Calculated properties

Within DFT (r2SCAN), V_P near the interface of an Al2O3 layer on the In-terminated InP(001) surface (IF 1, upper cation-terminated (001) InP face against Al2O3, depth 2.0 Å in InP, NN: 4 In) (remark: one site in one model; includes a wider rearrangement of the stack; a charge may be bound only by the small cell; the same calculation in HSE06 missed its lab check) is found to have a thermodynamic charge transition level ε(+1/0) referenced to the InP valence band maximum of 0.88 eV.